Computed values

ScIr3B2 (space group #191) / PBEsol / magnetic moment: 0.0 μB per atom
AgZnGaS3 (space group Cm), temperature: 300, mass of: S, mass: 79.0 / Boltzmann equation in r2SCAN+rVV10, with S's mass set to 79 / mean lattice thermal conductivity at 300 K by the Boltzmann equation in r2SCAN, with one element's mass changed: 2.72 W/(m K) / lattice thermal conductivity in its best direction at 300 K by the Boltzmann equation in r2SCAN, with one element's mass changed: 3.26 W/(m K) / lattice thermal conductivity in its worst direction at 300 K by the Boltzmann equation in r2SCAN, with one element's mass changed: 2.40 W/(m K) / ratio of the best direction's lattice thermal conductivity to the worst's at 300 K by the Boltzmann equation in r2SCAN, with one element's mass changed: 1.35 / mean lattice thermal conductivity with one isotope of each element at 300 K by the Boltzmann equation in r2SCAN, with one element's mass changed: 2.74 W/(m K) / mean width of the phonons, as a share of their frequency, at 300 K by the Boltzmann equation in r2SCAN, with one element's mass changed: 2.79 %